Computed values

With DFT (r2SCAN), we obtain for AuIn6Bi2 in P2/m a minimum interatomic distance of 2.824 Å.

Calculations on Li3AcP2 in P-3m1, trigonal with DFT-PBEsol yield a bulk modulus B of 57 GPa.